Crystal, System, Functional, Remark, "Ionisation energy of occupied level 11, counted from the highest, degenerate levels grouped [eV]", "Ionisation energy of occupied level 12, counted from the highest, degenerate levels grouped [eV]", "Ionisation energy of occupied level 13, counted from the highest, degenerate levels grouped [eV]", "Ionisation energy of occupied level 14, counted from the highest, degenerate levels grouped [eV]"
gaseous SiMe(CF3), name: methyl(trifluoromethyl)silicon, G0W0@ωB97X-D3(BJ)//ωB97X-D3(BJ), not checked against measurements, 23.0, 23.4, 37.7, 40.1